Simulation summary

K3P (potassium phosphide) [P63/mmc], (0001) facet, 5.1 Å film by HSE → E_vac − E_CBM 1.66 eV
CGe2Si5 [R3m], arsenic at the germanium position (site 2 of 2), 1 in 8 by GGA-PBEsol (remark: doubtful: it includes the strain energy of another functional's geometry) → energy of substitution 0.04 eV